Computed values

We ran r²SCAN on Cd substituting for Co in Co2ZrSi2 (I4/mmm) (10% Cd) and found that its lattice constant a is 3.753 Å, its lattice constant c is 9.754 Å, its average distance from the impurity site to the 4 nearest atoms is 2.442 Å and its ΔV/V (per-atom volumes) is 3.461 %.

We ran r²SCAN on intermetallic WMoCr (P3m1) and found that its density of states within about 0.4 eV of the Fermi energy is 0.528 states/eV per atom.